First-principles data

## NiRhBe₂ (Fm3̄m), (110) surface, slab: large
RPBE results
adsorption energy of CO by RPBE: -1.577 eV

## Ga₂BiTe (P3̄m1), (0001) surface
RPBE results
adsorption energy of CO by RPBE: -0.01 eV

## Zr₂RhCu (P2₁/m), (010) surface
RPBE results
adsorption energy of CO by RPBE: -2.07 eV

## HfZr₅N₃ (Cmmm)
RPBE results
remark: −3.33 eV and −2.14 eV on other faces
adsorption energy of CO by RPBE: -2.078 eV